Computed values

NH2NH adsorbed on NH-precovered Ru(0001) with 9.8 NH per nm², 1.02 nm² cell / r2SCAN+rVV10//rev-vdW-DF2 (remark: the same calculation in rev-vdW-DF2 missed its lab check on clean surfaces; the layer rearranges into a higher form than its reference, and a lower one may exist) / formation energy with NH3(g) and H2(g) as reference states 1.73 eV / ΔE_ads relative to the clean surface (positive = weaker adsorption) 1.68 eV
CH3C(C)O(ads) on Mo(321) / r2SCAN+rVV10//rev-vdW-DF2 (remark: the same calculation in rev-vdW-DF2 missed its lab check) / formation energy referenced to gas-phase CH4, H2O and H2 1.28 eV
interstitial O in a-InGaZnO4 cooled at a rate of 270 K ps⁻¹, at a site where it rests at charge 0 as a peroxide ion, with O bonded to Zn at 2.02 Å, Ga at 2.06 Å, and O bonded to Ga at 1.98 Å, Zn at 2.03 Å, Fermi level at the conduction band minimum, against ½O2 / HSE06 (remark: a learned potential made the glass; not checked against measurements, and a related check on crystals missed; one site in one model; includes a lasting rearrangement of the glass) / formation energy at charge 0 0.54 eV / formation energy at charge -2 -1.89 eV
Cp adsorbed on Rh(111) / rev-vdW-DF2 (remark: this method missed its lab check) / formation energy with CH4(g) and H2(g) as reference states 3.60 eV